We ran TASK on an O vacancy near the interface of monoclinic-phase HfO2(001) on an amorphous SiO2 layer (distance from interface 1 into m-HfO2: 1.5 Å, site bonded to 3 hafnium atoms) (remark: one site in one model; shallow levels aren't counted) and found that its q_stable at EF = E_VBM of monoclinic HfO2 is 2 e and its lowest-formation-energy charge state for EF at the conduction band edge of m-HfO2 is -1 e.